[r2SCAN+rVV10] VO(OiPr)3 adsorbed on α-cristobalite SiO2(101) with 4.9 single silanols per nm², coverage 0.61 per nm², intact: surface deformation energy = 0.30 eV, adsorbate contribution to the deformation energy = 0.11 eV, interaction energy of adsorbate and substrate frozen in their adsorbed geometries = -1.76 eV, E_ads,nl (nonlocal dispersion part of the adsorption energy) = -0.60 eV